Calculated properties

Within r²SCAN+rVV10, YSrCsCl<sub>6</sub> (space group P312, No. 149) is found to have an absolute value of eQV_zz/h at the strontium nucleus of 13.7 MHz, a highest zero-field quadrupole resonance frequency of the Sr nuclei of 2.28 MHz, an yttrium electric field gradient (V<sub>zz</sub>) of -0.57 ×10²¹ V/m², an asymmetry parameter of the electric field gradient at Y of 0.00, a chlorine electric field gradient (V<sub>zz</sub>) of 3.13 ×10²¹ V/m² and an asymmetry parameter of the electric field gradient at Cl of 0.59. Within r2SCAN, SrAl2As2O7 (space group R32) is found to have an absolute value of eQV_zz/h at the aluminum nucleus of 5.53 MHz, a highest zero-field quadrupole resonance frequency of the Al nuclei of 1.66 MHz, an arsenic electric field gradient (V<sub>zz</sub>) of -26.3 ×10²¹ V/m², an asymmetry parameter of the electric field gradient at As of 0.00, an absolute value of eQV_zz/h at the arsenic nucleus of 197 MHz and a highest zero-field quadrupole resonance frequency of the As nuclei of 98.7 MHz. RuCoTaSc (space group P4mm, No. 99) was studied in r2SCAN, where its absolute value of eQV_zz/h at the tantalum nucleus equals 379 MHz, its highest zero-field quadrupole resonance frequency of the Ta nuclei equals 81.2 MHz, its cobalt electric field gradient (V<sub>zz</sub>) equals 0.56 ×10²¹ V/m², its asymmetry parameter of the electric field gradient at Co equals 0.00, its absolute value of eQV_zz/h at the cobalt nucleus equals 5.64 MHz and its highest zero-field quadrupole resonance frequency of the Co nuclei equals 1.21 MHz. Within r²SCAN+U, NiPdGaF6 (space group C2/c) is found to have an absolute value of eQV_zz/h at the gallium nucleus of 16.3 MHz and a highest zero-field quadrupole resonance frequency of the Ga nuclei of 8.42 MHz.